Simulation summary

Within Meep, on r2SCAN, Sr2Ca6Ir [Fm-3m] is found to have a dense L/S contrast of the mask of 95.9 % and a mask ΔBF between two pitches of 16.2 nm. Within derived from AMSET without the carriers' screening of phonons (r2SCAN's bands fitted to HSE06's, with spin-orbit coupling), and from the phonons' Boltzmann equation (r2SCAN), cubic Al8SbAs7 [F-43m] is found to have an n-type zT_max at 600 K with κ_lat extrapolated from 300 K of 0.0302. YbAgS2 [I41/amd] was studied in hybrid DFT (HSE06), where its computed bandgap equals 0.0 eV. the cubic Mg3CdSe4(331) surface [P-43m] was studied in DFT (r2SCAN), where its γ_surf equals 0.6 J/m².